GeSi3 (P-4m2), Al on Si's site, an ordered alloy, on the 2g site with 2 Si + 2 Ge neighbours at a mean 2.38 Å by HSE06 hybrid DFT => Al–Si nearest-neighbour bond length for charge 0 2.42 angstrom, off-center displacement of Al (charge state 0) 0.02 angstrom
zinc blende Ge0.5Si0.5, substitutional Al on the Ge site by HSE06 hybrid DFT => Al–Si nearest-neighbour bond length for charge 0 2.40 angstrom, off-center displacement of Al (charge state 0) 0.01 angstrom
c-silicon, Al interstitial defect by HSE06 hybrid DFT => Al–Si nearest-neighbour bond length for charge +2 2.47 angstrom